orthorhombic ZrSi(010) on top of cubic ZrO2(111), lattice match 2 / r2SCAN+rVV10 with HSE06 band edges (remark: this method failed a lab check: a barrier's change between two metals on one substrate) / n-type Schottky barrier height: 1.20 eV / p-type Schottky barrier height: 3.79 eV
I41/a CaWO4(001) on R-3m BaGeF6(10-10) / r2SCAN+rVV10 / W_sep: 0.469 J m⁻² / shortest nearest-neighbor distance across the interface: 2.38 Å / interface dipole: 0.333 eV
tetragonal CuAlS2(101) grown on cubic KBr(110), lattice match 2 / r2SCAN+rVV10 with HSE06 band edges / band offset VBM(CuAlS2) − VBM(KBr): 2.06 eV / band offset CBM(CuAlS2) − CBM(KBr): -0.323 eV
bct In(110) on TiSi2(021) (Cmcm), lattice match 4 / r2SCAN+rVV10 / W_sep: 1.41 J m⁻² / shortest nearest-neighbor distance across the interface: 2.66 Å / CPD: -0.820 eV
P6422 TaSi2(10-10) on I-43m Li3NbO4(110) / r2SCAN+rVV10 with HSE06 band edges (remark: this method failed a lab check: a barrier's change between two metals on one substrate) / n-type Schottky barrier height: 0.745 eV / p-type Schottky barrier height: 4.74 eV
tetragonal Ge5La8Pt in I-4, tetragonal / DFT-r2SCAN (remark: the crystal is unstable) / energy released on reaction with solid magnesium: 0.85 eV per Mg atom
3C-Ag(111) on top of orthorhombic Al4CO4(110) / r2SCAN+rVV10 with HSE06 band edges (remark: this method failed a lab check: a barrier's change between two metals on one substrate) / n-type Schottky barrier height: 2.46 eV / p-type Schottky barrier height: 2.75 eV
cubic BaZrO3(100) grown on hexagonal BeO(10-10) / r2SCAN+rVV10 with HSE06 band edges / band offset VBM(BaZrO3) − VBM(BeO): 1.26 eV / band offset CBM(BaZrO3) − CBM(BeO): -3.66 eV
monoclinic CrLa2O6 in C2/c, monoclinic / r2SCAN+rVV10 / bulk modulus K: 114 GPa
monoclinic B4C(010) grown on tetragonal CdZnTe2(100) [zincblende (110)] / r2SCAN+rVV10 with HSE06 band edges / band offset VBM(B4C) − VBM(CdZnTe2): -0.978 eV / band offset CBM(B4C) − CBM(CdZnTe2): 1.28 eV
cubic Nb3Al2C(100) on hexagonal Nb5N6(10-10) / r2SCAN+rVV10 / W_sep: 3.83 J m⁻² / shortest nearest-neighbor distance across the interface: 1.90 Å / CPD: 0.423 eV
interface of Ba0.5Pb0.5TiO3 with KTaO3, (001) orientation, at the in-plane lattice constant of LaScO3 / a dielectric-dependent hybrid + SOC (remark: this method failed a lab check: barrier for electrons) / band offset CBM(KTaO3) − CBM(Ba0.5Pb0.5TiO3): 0.306 eV
wurtzite AlN in P6_3mc, hexagonal / HSE06 with spin-orbit coupling where it matters, over all directions / CBM effective mass: 0.31 m_0
tetragonal Al3CuP2Se2 in P-4m2, tetragonal / DFT-r2SCAN / rigidity modulus: 40 GPa / tensile modulus: 103 GPa
D03 LaMg3(110) on InSe(0001) (P-6m2), lattice match 2 / r2SCAN+rVV10 / shortest nearest-neighbor distance across the interface: 2.51 Å / interface dipole: -1.58 eV
B1 NaH(100) grown on tetragonal Sr3SiO5(101) / r2SCAN+rVV10 with HSE06 band edges / band offset VBM(NaH) − VBM(Sr3SiO5): 0.272 eV / band offset CBM(NaH) − CBM(Sr3SiO5): -0.444 eV
P6/mmm MgB2(0001) on P63/mmc CuScO2(11-22) / r2SCAN+rVV10 (remark: this method failed a lab check: work of separation) / W_sep: 2.45 J m⁻²
hexagonal Mg(0001) on α-CaF2(111) / r2SCAN+rVV10 (remark: this method failed a lab check: work of separation) / W_sep: 0.296 J m⁻²
ZrSSe/MoSTe van der Waals heterostructure / r2SCAN+rVV10 with HSE06 band edges (remark: unreliable, as it has next to no gap) / band offset CBM(ZrSSe) − CBM(MoSTe): -1.19 eV
orthorhombic CrSBr(001) on tetragonal MnF2(100) / r2SCAN+rVV10 / W_sep: 0.164 J m⁻² / shortest nearest-neighbor distance across the interface: 3.11 Å / interface dipole: -0.183 eV
body-centered cubic Na(110) on tetragonal AlInP2(100) [zincblende (110)] / r2SCAN+rVV10 / shortest nearest-neighbor distance across the interface: 2.80 Å / interface dipole: -1.77 eV
low-BaSi2O5(100) on TiO2(100) (P4_2/mnm) / r2SCAN+rVV10 / W_sep: 0.290 J m⁻² / shortest nearest-neighbor distance across the interface: 2.75 Å / interface dipole: -0.690 eV
MgCu2-type YNi2(110) on rhombohedral KTbS2(10-14) / r2SCAN+rVV10 (remark: this method failed a lab check: work of separation) / W_sep: 1.37 J m⁻²
Ta on Ga2AsSb(110) / r2SCAN with HSE06 band edges (remark: this method failed a lab check: a barrier's change between two contacts on one III–V crystal; this method failed a lab check: a barrier's change between two nitrides or other such compounds on Si or Ge) / n-type Schottky barrier height: 0.105 eV / p-type Schottky barrier height: 0.306 eV
cubic HfC(100) on zinc-blende BN(100) / r2SCAN+rVV10 / shortest nearest-neighbor distance across the interface: 1.58 Å / interface dipole: -0.657 eV
orthorhombic Ni2Si(001) on monoclinic SrBi2O4(100) / r2SCAN+rVV10 (remark: this method failed a lab check: work of separation) / W_sep: 1.13 J m⁻²
cubic Na2S(110) on monoclinic Y2Si2O7(010) / r2SCAN+rVV10 / W_sep: 1.07 J m⁻² / shortest nearest-neighbor distance across the interface: 2.27 Å / interface dipole: 0.537 eV
cubic PbSe(100) on tetragonal Ba2HfS4(001) / r2SCAN+rVV10 / W_sep: 0.470 J m⁻² / shortest nearest-neighbor distance across the interface: 3.06 Å / interface dipole: 0.922 eV
Fe(110)/KCl(110) interface / r2SCAN+rVV10 (remark: this method failed a lab check: a work of adhesion's change between two substrates) / W_sep: 0.600 J m⁻² / effective work of adhesion min(W_sep, 2γ_metal): 0.603 J m⁻² / contact angle θ: 142 degrees
face-centered cubic Au(110) on tetragonal AlGaAs2(100) [zincblende (110)] / r2SCAN+rVV10 / shortest nearest-neighbor distance across the interface: 2.48 Å / interface dipole: 0.309 eV
R-3c Ga2O3(01-12) on P3221 SiO2(10-10) / r2SCAN+rVV10 with HSE06 band edges / band offset VBM(Ga2O3) − VBM(SiO2): 0.586 eV / band offset CBM(Ga2O3) − CBM(SiO2): -2.64 eV; vs lab value: the interface of SiO2 with Ga2O3: valence band offset = 0.43 eV (in size, plasma-enhanced ALD SiO2 film, XPS); the interface of SiO2 with Ga2O3 (β): conduction band offset = 3.1 eV (SiO2's edge is the higher, (010) face, SiO2 by plasma CVD)
tetragonal TiAlN2(001) [rock salt (100)] on top of trigonal SrMg2N2(10-11) / r2SCAN+rVV10 with HSE06 band edges (remark: this method failed a lab check: a barrier's change between two metals on one substrate) / n-type Schottky barrier height: -0.00632 eV / p-type Schottky barrier height: 2.95 eV